## tetragonal Y2Pd4CuGa3 intermetallic in P-4m2
r2SCAN results
elastic constant (C11): 134 GPa
elastic constant (C12): 116 GPa
elastic constant (C13): 106 GPa
elastic constant (C33): 163 GPa
elastic constant (C44): 31.4 GPa
elastic constant (C66): 46.7 GPa

## trigonal BaCN2 in P3_121
r2SCAN shifted to the HSE06 gap results
onset of direct absorption at 1 per μm: 4.34 eV
calculated onset above band gap: 0.09 eV
onset of direct absorption at 10 per μm: 4.71 eV
direct absorption at 589 nm: 0.00 per μm
efficiency of an ideal solar cell 0.5 μm thick by direct absorption: 0.0 %